Simulation summary

HSE run on Dy2BiO2 (space group I4/mmm, No. 139), at 10 GPa finished: largest local spin magnetic moment μ_spin = 4.927 μB
r2SCAN0 run on CsGdSeS (space group P2/m) finished: largest local spin magnetic moment μ_spin = 7.047 μB